Within r2SCAN, Ba2CuTaO6 (space group Fm-3m) is found to have an average volume per atom of 13.1 Å^3/atom.
cubic MgMn<sub>2</sub>Se<sub>4</sub> (space group Fd-3m) was studied in r2SCAN, where its nearest-neighbour bond length d(Mg–Se) equals 2.55 angstrom and its nearest-neighbour bond length d(Mn–Se) equals 2.60 angstrom.
Within HSE06, CuGeO3 (space group R-3) is found to have a size of the largest magnetic moment inside any copper atomic sphere of 0.74 Bohr magnetons.
Within r2SCAN, tetragonal Au<sub>6</sub>ZnIn (space group P4/mmm) is found to have a bulk elastic modulus of 135 GPa.
AgIn3Sn (space group Fmmm) was studied in r2SCAN, where its EFG tensor eigenvalue V<sub>zz</sub> for Ag equals -2.59 ×10²¹ V/m² and its quadrupole asymmetry parameter for silver equals 0.62.
Within r2SCAN+rVV10, monoclinic Rb<sub>4</sub>Re<sub>6</sub>S<sub>13</sub> (space group C2/c) is found to have an energy offset between the first and second valence bands of 0.08 eV.
Within r2SCAN, Ba2TaN3 (space group Cmce) is found to have a mean Bader effective charge Q<sub>B</sub> of Ba of 1.42 e, a mean Bader effective charge Q<sub>B</sub> of Ta of 2.33 e and a mean Bader effective charge Q<sub>B</sub> of N of -1.72 e.
monoclinic Fe<sub>5</sub>Co<sub>3</sub> (space group C2) was studied in r2SCAN, where its average volume per atom equals 11.4 Å^3/atom.
Within r2SCAN+rVV10 shifted to the HSE06 gap, monoclinic C<sub>12</sub>H<sub>20</sub>O<sub>4</sub> (space group P2<sub>1</sub>) is found to have a refractive index along the b axis at 589 nm of 1.60, a n (λ = 589 nm, E at 15° to a) of 1.62 and an index of refraction at 589 nm for light polarized 37° from the c-axis of 1.64.
Ag7Ga (space group Fm-3m) was studied in r2SCAN, where its mean Bader effective charge Q<sub>B</sub> of Ag equals -0.04 e and its mean Bader effective charge Q<sub>B</sub> of Ga equals 0.26 e.
orthorhombic DyMnCu<sub>4</sub>P<sub>3</sub> (space group Pnma) was studied in r2SCAN, where its DOS at the Fermi level equals 0.048 per eV per atom.
Within r2SCAN, CsKPtF6 (space group P-31c) is found to have a F 2p orbital occupancy per atom of 5.6 and an occupied F 2p band centre relative to the VBM of -3.16 eV.
Within r2SCAN+U, monoclinic CaMn<sub>3</sub>O<sub>5</sub> (space group P2<sub>1</sub>/m) is found to have an average volume per atom of 11.0 Å^3/atom.
Within r2SCAN+rVV10, orthorhombic Rb<sub>2</sub>TlCl<sub>3</sub> (space group Immm) is found to have an elastic modulus c<sub>11</sub> of 31.6 GPa, an elastic modulus c<sub>12</sub> of 5.8 GPa, an elastic modulus c<sub>13</sub> of 24.5 GPa, an elastic modulus c<sub>22</sub> of 50.2 GPa, an elastic modulus c<sub>23</sub> of 5.7 GPa and an elastic modulus c<sub>33</sub> of 31.6 GPa.
hexagonal Sm<sub>5</sub>Si<sub>3</sub>C (space group P6<sub>3</sub>/mcm) was studied in r2SCAN, where its reflectivity for light of wavelength 450 nm equals 44 %, its reflectivity for light of wavelength 550 nm equals 45 %, its reflectivity for light of wavelength 633 nm equals 44 % and its reflectivity for light of wavelength 650 nm equals 43 %.
Within r2SCAN, tetragonal Hf<sub>2</sub>PdPt<sub>9</sub> (space group P4/mmm) is found to have a Hf 5d PDOS at E<sub>F</sub> (states/eV/Hf atom) of 0.29, a Pd 4d PDOS at E<sub>F</sub> (states/eV/Pd atom) of 1.12 and a Pt 5d PDOS at E<sub>F</sub> (states/eV/Pt atom) of 0.77.